At the transition-state theory on optB88-vdW//r2SCAN+rVV10 level, the reaction C3H10NSi* → CH3* + C2H7NSi* at a full inhibitor layer of hexamethyldisilazane (bound by SiMe3(NHSiMe3) → SiC3H10N* + SiC3H9*; 1.3 per nm²) on clean (110) facet of Mo (1.54 nm² cell) (remark: r2SCAN+rVV10 missed its lab check on layers' densities and losses; the products may lie far above their lowest places; with estimated vibrations) shows a log10(k_−1/s⁻¹) for the reverse step at 250 °C of 0.4.

At the transition-state theory on rev-vdW-DF2//r2SCAN+rVV10 level, the reaction MoCl5 → MoCl4* + Cl* at a full inhibitor layer of phenylphosphonic acid (bound by PhPO3H2 → PC6H6O3* + ½ H2; 2.0 per nm²), less one molecule per cell, on clean (110) facet of W (1.48 nm² cell, gas at 10 Pa) (remark: not checked against measurements; from a constrained structure, not a true saddle; other bonds change too; with estimated vibrations) shows a log10(k_−1/s⁻¹) for the reverse step at 400 °C of 9.2.

At the r2SCAN+rVV10 level, the reaction Ru(tmm)(CO)3 → C7H5O3Ru* + H* (by C-H scission; Ru(tmm)(CO)3 = tricarbonyl(trimethylenemethane)ruthenium) at a full inhibitor layer of acetone (bound by acetone → C3H5O* + ½ H2; 4.4 per nm²) on clean (0001) facet of Ru (1.57 nm² cell) (remark: not checked against measurements; no path to this product was searched; the inhibitors move aside, over an unknown barrier) shows an energy of the adsorbed products relative to the separated reactants of -0.12 eV.

At the r2SCAN+rVV10 level, Mo(CO)6 adsorbed on HfO₂ (amorphous, 6.7 surface F per nm²) (1.19 nm² cell) (remark: includes a rearrangement of the surface; one patch of a glass that a learned potential made; the slab has a lower form) shows an adsorption-induced change in cell dipole moment, positive with the positive end outward of 0.44 e Å, a ΔE_ZPE of adsorption of 0.03 eV and a harmonic adsorption entropy at 250 °C and 1 bar of -185 J/(mol K).

At the transition-state theory on ωB97M-V//r2SCAN+rVV10 level, the reaction O-H* + Cu(dmap)2 → O-Cu(dmap)* + Hdmap (Cu(dmap)2 = bis(1-dimethylamino-2-propoxo)copper) on a-SiO₂ with a surface OH coverage of 4.1 per nm² (1.45 nm² cell, gas at 10 Pa) (remark: r2SCAN+rVV10 missed its lab check on sticking probabilities; no saddle was found; one patch of a glass that a learned potential made; the slab has a lower form) shows a log₁₀ of the net reaction rate per surface site (s⁻¹) at 150 °C, side reactions ignored of 3.4, a log₁₀ of the net reaction rate per surface site (s⁻¹) at 250 °C, side reactions ignored of 4.1, a log₁₀ of the net reaction rate per surface site (s⁻¹) at 350 °C, side reactions ignored of 4.1 and a log₁₀ of the net reaction rate per surface site (s⁻¹) at 450 °C, side reactions ignored of 4.1.

According to r2SCAN+rVV10, the reaction C2H5O* + H2 → EtOH + H* at a full inhibitor layer of ethanol (bound by EtOH + OH* → C2H5O* + H2O; 4.7 per nm²) on a-Ta₂O₅ with a surface OH coverage of 4.7 per nm² (1.27 nm² cell) (remark: an unconfirmed saddle; one patch of a glass that a learned potential made; the slab has a lower form) has a transition-state Bader charge of the reacting O atom of -1.20 e.

At the RPBE//r2SCAN+rVV10 level, the reaction Co(CO)2* + H2 → CoH(CO)2* + H* (with that H on an atom that held the fragment) on TiN(111), with a full layer of O in the places of the next N, and H on one O in three, carrying the product of O-H* + CoCp(CO)2 → O-Co(CO)2* + CpH (0.93 nm² cell) (remark: not checked against measurements; the precursor's own reaction is doubtful) shows a ΔE‡ relative to the separated reactants of 0.44 eV and an energy of the adsorbed products relative to the separated reactants of 0.40 eV.

According to transition-state theory on rev-vdW-DF2//r2SCAN+rVV10, the reaction Hf(NMe2)4 → C8H23HfN4* + H* (by C-H scission; Hf(NMe2)4 = tetrakis(dimethylamido)hafnium) at a full inhibitor layer of (dimethylamino)trimethylsilane (bound by SiMe3(NMe2) → SiC5H14N* + ½ H2; 2.0 per nm²) on clean (111) facet of Rh (0.99 nm² cell, gas at 10 Pa) (remark: not checked against measurements; assumes that the H is carried off; its electronic state is in doubt; r2SCAN+rVV10's magnetism here may be an artefact; with estimated vibrations) has a log₁₀ of the net reaction rate per surface site (s⁻¹) at 150 °C, side reactions ignored of -6.2, a log₁₀ of the net reaction rate per surface site (s⁻¹) at 250 °C, side reactions ignored of -6.3 and a log₁₀ of the net reaction rate per surface site (s⁻¹) at 350 °C, side reactions ignored of -6.4.

At the optB88-vdW//r2SCAN+rVV10 level, the reaction O-H* + HfCl4 → O-HfCl3* + HCl at a full inhibitor layer of 3-hexyne (bound by hexyne + H* → C6H11*; 2.8 per nm²), less one molecule per cell, on wurtzite CoO(0001) with 5.7 bridging OH per nm² (a model of cobalt's native oxide) (1.40 nm² cell) (remark: not checked against measurements; from a constrained structure, not a true saddle; the products lie above the transition state; this method nearly closes the oxide's gap) shows a ΔE‡ relative to the separated reactants of -1.96 eV and an inhibitor-induced shift in transition-state energy (inhibited minus uninhibited surface, each at its best site) of 0.30 eV.

According to r2SCAN+rVV10, the reaction [C5H7O2]* + HfCp(OMe)3 → OMe* + [C5H7O2]Hf(C5H5)(OMe)2* (HfCp(OMe)3 = (cyclopentadienyl)trimethoxohafnium) at a full inhibitor layer of acetylacetone (enol) (bound by Hacac → C5H7O2* + ½ H2; 2.7 per nm²) on clean (111) facet of Cu (1.48 nm² cell) (remark: an unconfirmed saddle) has a transition-state Bader charge of the reacting Cu atom of 0.26 e and a transition-state Bader charge of the reacting Hf atom of 2.58 e.

At the transition-state theory on optB88-vdW//r2SCAN+rVV10 level, the reaction [C2H3O2]* + MoO2Cl2 → Cl* + [C2H3O2]MoO2Cl* at a full inhibitor layer of acetic acid (bound by AcOH → C2H3O2* + ½ H2; 5.2 per nm²) on bare cubic TaN(100), distorted (1.54 nm² cell, gas at 10 Pa) (remark: not checked against measurements; an unconfirmed saddle; in the adsorbed product the ligand only bridges to the surface; its electronic state is in doubt; the adsorbed precursor is ionized, so this holds only at about one per cell; the ideal slab's distortion is peculiar to this cell; the product can fall back, so it assumes a further step that takes 1 s; with estimated vibrations) shows a log₁₀ of the net reaction rate per surface site (s⁻¹) at 250 °C, side reactions ignored of -9.7, a log₁₀ of the net reaction rate per surface site (s⁻¹) at 400 °C, side reactions ignored of -10.9 and a log₁₀ of the net reaction rate per surface site (s⁻¹) at 550 °C, side reactions ignored of -11.6.

According to transition-state theory on rev-vdW-DF2//r2SCAN+rVV10, MoO2Cl2 adsorbed on a full inhibitor layer of butylsilane (bound by SiH3(nBu) + H* → SiC4H11* + H2; 2.7 per nm²), less one molecule per cell, on amorphous Al2O3 with 7.2 OH per nm² (1.11 nm² cell, gas at 10 Pa) (remark: not checked against measurements; one patch of a glass that a learned potential made; the slab has a lower form; with estimated vibrations) has a base-10 logarithm of the equilibrium fractional coverage of the intact adsorbate at 400 °C, without reactions of -9.8.